Formula & Space group & Theory & Remark & Alloy formation enthalpy from the I4/mmm parent compounds La2CuO4 and La2PtO4 [meV/atom] \\
\hline
La4CuPtO8 & Cmmm, orthorhombic & revTPSS & doubtful: it includes the strain energy of another functional's geometry & -16.21 \\